the gas-phase dissociation AlH2(OSiMe3) → AlH2 + OSiMe3 by CCSD(T)//ωB97X-D3(BJ) (remark: not checked against measurements) → bond dissociation energy D_0 5.90 eV
single Al atom on free-standing ML 1H-MoSe₂ with a pair of nearest-neighbour vacant Se columns, saddle-point geometry for through-sheet diffusion by r²SCAN+rVV10 → deformation energy of the sheet 0.45 eV
amorphous Si3N4 with 4.3 NH2 and 4.3 NH per nm², reaction HfI4 → HfI3* + I*, 1.16 nm² cell by ωB97M-V//r²SCAN+rVV10 (remark: not checked against measurements; its edge-sharing tetrahedra may be unusually reactive; one patch of a glass that a learned potential made; the slab has a lower form) → reaction energy to the adsorbed products, relative to the separated reactants -2.44 eV
gas-phase abstraction Ru(C2H5)Cp(CO)2 + H → Ru(C2H4)Cp(CO)2 + H2 by ωB97M-V//ωB97X-D3(BJ) (remark: this method missed its lab check on activation energies) → Δ‡H at 298 K (doublet PES, referenced to separated reactants) 21.3 kJ mol⁻¹
neutral Ar atom interacting with a neutral Ag atom in vacuum, lowest state found, impact parameter b = 0, vs. Ecm by scalar-relativistic Hartree-Fock (remark: not checked against measurements) → minimum interatomic separation R_min in a collision at 1 eV 2.366 Å, minimum interatomic separation R_min in a collision at 3 eV 2.001 Å, minimum interatomic separation R_min in a collision at 10 eV 1.658 Å, minimum interatomic separation R_min in a collision at 30 eV 1.365 Å, minimum interatomic separation R_min in a collision at 100 eV 1.054 Å, minimum interatomic separation R_min in a collision at 300 eV 0.812 Å
formation of Zn(SiClF₂)Cl from ZnCl₂ and SiF₂ via gas-phase insertion by ωB97M-V//ωB97X-D3(BJ) → ΔrH(298 K) -129.0 kJ mol⁻¹, reaction Gibbs energy ΔrG at 100 °C and 1 bar -74.5 kJ mol⁻¹, reaction Gibbs energy ΔrG at 200 °C and 1 bar -59.6 kJ mol⁻¹, reaction Gibbs energy ΔrG at 300 °C and 1 bar -44.7 kJ mol⁻¹, reaction Gibbs energy ΔrG at 400 °C and 1 bar -29.9 kJ mol⁻¹
freestanding (0001)-oriented film of wurtzite GaN (P63mc, 6 cation layers thick), 2×2 cell, adsorbates: OH⁻ (positive face) and H⁺ (negative face), coverage 3 per 35 Å² on each face by LDA on r²SCAN+rVV10 geometries (remark: not checked against measurements) → surface formation energy (mean of both faces, relative to the crystal and free H2O at 0 K) 0.12 J/m2, excess energy over bulk wurtzite (space group P63mc) and isolated H₂O at 0 K 21.9 meV per cation, E_ads per charge pair put on the faces of the bare film by taking up H₂O (negative if favourable) -4.536 eV
gas-phase reaction Al(CH3CH(CH2)CH3)2(MeCp) → Al(CH3CH(CH2)CH3)2 + MeCp by a collision-limit estimate on r²SCAN-D4//PBE0-D3(BJ) with Lindemann falloff (remark: not checked against measurements) → upper-limit log10 k (k in s⁻¹) at 300 °C with 100 Pa of N₂ as bath gas -8.1
freestanding (001)-oriented film of θ-phase Al₂O₃ (C2/m, 6 cation layers thick), indexed with a = 11.8 Å, b = 2.9 Å, c = 5.6 Å, (2×1) slab, each surface with 3 adsorbed HF per 34 Å² by r²SCAN+rVV10 (remark: not checked against measurements) → surface formation energy (mean of both faces, relative to the crystal and free HF at 0 K) -1.02 J/m2, E − E(bulk R3̄c corundum + free HF) at 0 K -104.3 meV per cation, energy of the crystal that it was cut from relative to the bulk α (corundum, R-3c) phase 76.9 meV per cation, adsorption energy per HF relative to the bare film (negative if favorable) -2.664 eV
Co(iPr-dad)2 adsorbed on Al/Co-terminated CoAl(110), iPr-dad: 1,4-diisopropyl-1,4-diazabutadiene by detailed balance with unit sticking on optB88-vdW//rev-vdW-DF2 (remark: the same calculation in rev-vdW-DF2 missed its lab check on binding energies) → log10(k_des/s⁻¹) at 200 °C 0.8, log10(k_des/s⁻¹) at 300 °C 4.7, log10(k_des/s⁻¹) at 400 °C 7.4
HexSH adsorbed on bare monoclinic WO3(001), adsorbed without dissociation, 0.92/nm² by rev-vdW-DF2//r²SCAN+rVV10 (remark: not checked against measurements) → E_ads (negative for stable adsorption) -1.19 eV
clean Pt(111), reaction Si(nPr)(OMe)3 → C6H15O3Si* + H* (by C-H scission; Si(nPr)(OMe)3 = trimethoxy(propyl)silane), A = 1.07 nm² per cell by r²SCAN+rVV10 (remark: this method missed its lab check on barriers; its electronic state is in doubt) → activation energy from the adsorbed state 0.74 eV, ΔETS (vs. separated reactants) -0.75 eV
3-atom silver cluster on the (0001) surface of ruthenium, unreacted on the surface by DFT (PBEsol) (remark: the same calculation in r2SCAN+rVV10 missed its lab check; the heaped form may be barely stable, or a saddle) → energy of the heaped or upright form less the flat-lying form 1.40 eV
gas-phase dissociation Sc(MeCp)2 → Sc(MeCp) + MeCp by B2GP-PLYP-D3(BJ)//ωB97X-D3(BJ) (remark: not checked against measurements) → bond dissociation energy D_0 4.60 eV
gaseous toluene, C atom (bonded to 3 H and C), molecule in isolation by r²SCAN ΔSCF on r²SCAN+rVV10 geometries → C 1s CEBE (vs. vacuum, calibrated to one measured line) 290.65 eV, ΔEB(C 1s) relative to C bound to 4 H in CH₄(g) -0.19 eV, initial-state term of ΔEB(C 1s) relative to C attached to 4 H in CH₄ gas 0.50 eV, electronic relaxation part of the carbon 1s XPS shift, referenced to C attached to 4 H in CH₄ vapour -0.69 eV
wurtzite AlN with Zr on 6.25% of the cation sites and compensating vacancies on 2.08% of the cation sites, (0001) film at +3% biaxial strain, one quasi-random Al44Zr3N48 cell by DFT (PBEsol) (remark: the same calculation in r2SCAN+rVV10 missed its lab check) → electromechanical coupling factor kt² 25.9 %
monoclinic ZrO2(010) between TiN(001) electrodes, Zr atom (bonded to 7 O at 2.01 to 2.79 Å and 1 N at 2.64 Å; 2.7 Å into the monoclinic ZrO2(010) from the electrode's outer plane) in a stack by LAK ΔSCF on r²SCAN geometries (remark: atoms' shifts narrowly missed their lab check; one small model of the interface; the stack has a lower, rebuilt form; the stack's own moments are left out; a final state screened by an electron from the metal, up to 1 eV under the poorly screened one; the oxide's binding energies are probably too high) → Fermi-referenced Zr 3d binding energy of the solid minus the vacuum-referenced value for ZrF₄ gas -8.48 eV
wurtzite beryllium monoxide (P6₃mc), Li atom occupying a Be lattice site, lowest formation energy configuration for each q by hybrid DFT (HSE06) (remark: not checked against measurements) → relaxation volume at charge +1, Fermi level at the top of the valence band 6.6 Å³, defect relaxation volume in charge state +1 at EF = E_CBM 14.6 Å³, dΔE_f/dε for (001) in-plane biaxial strain (positive in tension), q = +1, εF = 0 at the VBM -129 meV/%, minimum ∂E_form/∂ε over orientations, uniaxial tension along [100] with lateral relaxation, charge state +1, Fermi level at Ev -75 meV/%, maximum strain derivative of the defect formation energy over orientations, uniaxial tension along [100], charge state +1, Fermi level at the VBM -35 meV/%
α-cristobalite SiO₂(101) surface with 4.9 single silanol groups per nm², N atom (in Cl2H3HfN2; bonded to 2 H, N and Hf) of the adsorbed product of the step O-HfCl3* + N2H4 → O-HfCl2(NHNH2)* + HCl (earlier: HfCl4 binds at O-H and loses Cl as HCl), θ = 0.61 nm⁻² by r²SCAN ΔSCF on r²SCAN+rVV10 geometries (remark: its lab check passed, but had no case like this; the product may have lower forms) → N 1s XPS binding energy referred to the vacuum level of the surface before adsorption and calibrated to a single measured peak 406.65 eV
an O vacancy in amorphous InGaZnO4 of low density (5.53 g/cm³), mean over sites by HISS (remark: a learned potential made the glass; not checked against measurements; some of its traps are shallow in r2SCAN, and may ionise in a larger cell) → (0/2+) charge transition level below the CBM 0.40 eV, thermodynamic transition level ε(+2/0) measured downwards from the CBM, after any downhill hop in each charge state 0.28 eV, E_CBM − E(+2/0) with both charge states at the same site 0.49 eV
the gas-phase dissociative ionization e⁻ + Mo(EtCp) → Mo⁺ + EtCp + 2 e⁻ by B2GP-PLYP-D3(BJ)//ωB97X-D3(BJ) (remark: not checked against measurements) → thermochemical threshold at 0 K 9.38 eV
isolated slab with 4 metal-atom layers built from bulk P42/nmc ZrO₂ in the (110) orientation, Miller indices refer to a 3.6 × 3.6 × 5.2 Å cell, 2 O per 26 Å² cell on each surface replaced by 2 F each by PBEsol on r²SCAN+rVV10 geometries (remark: not checked against measurements) → energy of the parent bulk crystal relative to the bulk monoclinic (P21/c) phase 78.7 meV per cation
Pd (Fm-3m), in shear on (111) along [11-2], other stresses relaxed by DFT (r2SCAN) (remark: a lower, probably false magnetic state was set aside) → shear stress (true) at 17.5% applied shear strain 1.77 GPa, shear stress (true) at 18.4% applied shear strain 1.81 GPa, shear stress (true) at 19.2% applied shear strain 1.82 GPa, shear stress (true) at 21% applied shear strain 1.81 GPa, shear stress (true) at 24.5% applied shear strain 1.49 GPa
polar orthorhombic (Pca21) HfO2 with Er on 6.25% of the cation sites and compensating vacancies on 1.56% of the O sites, (001) film at -2% biaxial strain, one quasi-random Hf30Er2O63 cell, single domain, axis 1 the long one and 3 along the polarization as counted from fluorite by DFT (r2SCAN) (remark: not checked against measurements) → C11 443 GPa, C22 409 GPa, C33 429 GPa, C23 150 GPa, C13 140 GPa, C12 195 GPa
the reaction Si2H6* → 2 SiH3* on Si-terminated tetragonal MoSi2(112) precovered with 12.1 O per nm², 1.24 nm² cell by RPBE//rev-vdW-DF2 (remark: the layer has a lower arrangement that the search missed; the surface itself rearranges; the layer rearranges into a lower form than its reference; may include a further rebuilding of the surface; only an estimate, as no saddle converged) → transition-state level on the energy profile, with the gas-phase reactant as zero 2.82 eV
zincblende boron monophosphide, Ni atom occupying a B lattice site by DFT (r2SCAN) → net atomic charge of Ni from Bader analysis, defect charge state +1 0.08 e, net atomic charge of Ni from Bader analysis, defect charge state 0 0.04 e, net atomic charge of Ni from Bader analysis, defect charge state -2 -0.09 e
Hf(NEtMe)4 adsorbed on Si(100)-(2×1), with one OH and one H on each dimer, and every OH on the same side of the row, coverage 0.42 per nm², reacted: HfC12H33N4 (with H from the surface, on O) by ωB97M-V//r²SCAN+rVV10 (remark: not checked against measurements; other products may be lower) → reactive chemisorption energy, gas-phase reference (negative = exothermic) -2.63 eV
monoclinic hafnium(IV) oxide (P2₁/c), Mo atom occupying a Hf lattice site, charge -2, spin 1, about C1 symmetry, nucleus: O with 3 Hf at 2.11 to 2.19 Å and 1 Mo at 2.36 Å, 2.36 Å from the atom with the most spin by hybrid DFT (HSE06) (remark: this charge is never the stable one) → a_iso(¹⁷O) -5.38 MHz, anisotropic part b of the ¹⁷O hyperfine interaction (A∥ = a_iso + 2b) 1.03 MHz, oxygen-17 quadrupole coupling constant (QCC) -0.96 MHz, ηQ 0.15, net spin within the atom's Voronoi cell 0.042 electrons, s-orbital spin population in the atom's PAW sphere 0.001 electrons
gas-phase dissociation C6H5Cl⁺ → C6H4Cl (SMILES Clc1[c]cccc1) + H⁺, parent molecule: chlorobenzene by ωB97M-V//ωB97X-D3(BJ) (remark: not checked against measurements) → fragmentation energy at 0 K 9.46 eV
a-Hf₂Si₂O₅N₂, reaction Hf-N + H2O → Hf-OH + H-N of one molecule with one Hf-N bond, at one 2.08 Å bond picked for a low transition state and for a low product, with the attacked Hf bonded to 3 N and 2 O, and the leaving N to 1 Si and 2 Hf at angles of 97° and 117° to the bond by rev-vdW-DF2 on r²SCAN+rVV10 geometries (remark: the same calculation in r2SCAN+rVV10 missed its lab check on reaction energies; a learned potential made the glass; other bonds change too; the search is unsure in glasses with a metal; the attacked bond doesn't fully break) → reaction energy ΔE referenced to the isolated molecule and the bare glass, negative if favorable -1.56 eV
wurtzite aluminium nitride (P6₃mc), Ge atom occupying a N lattice site, μ_tot(q = 0) = 1 μB, μ_tot(q = -1) = 0 μB by hybrid DFT (HSE06) → (−/0) charge transition level above the VBM 2.95 eV, (−/0) charge transition level below the CBM 2.64 eV
rutile tin(IV) oxide (P4₂/mnm), Zr atom occupying a Sn lattice site, electrically neutral by DFT (r2SCAN) → Zr displacement from the ideal lattice site 0.00 Å